Computed values

crystal  symmetry  functional  result
CaCoPt₄AuSn  P4/mmm  DFT (r2SCAN)  total magnetic moment per atom 0.0 μB/atom
Bi₂SeCl  R-3m  r2SCAN+rVV10  shear modulus G 12 GPa; Young modulus 31 GPa